compound; space group; case; method; net magnetic moment [μB/atom]
brannerite-type MnO6V2; C2/m; (010) biaxial strain, ε = -3%; PBEsol; 0.55
Co3O9P2; I4cm; -; r2SCAN; 0.21